| formula | symmetry | case | functional | remark | result |
|---|---|---|---|---|---|
| half-Heusler TiNiSi | - | - | PBE | - | electron effective mass m* 0.87 m_0 |
| Si3GeO8 | C2 | - | revPBE | doubtful: it includes the strain energy of another functional's geometry | E_mix (ref. SiO2 and GeO2, both P41212) 7.618 meV per atom |
| alpha-MgH2(001) surface | P42/mnm | 12.0 Å thick film | rev-vdW-DF2 | - | ionisation energy 5.62 eV |
| Ba5Ta2Nb2O15 | P-3m1 | - | PBE | - | harmonic average of the effective mass of holes over crystal directions 1.458 m_0 |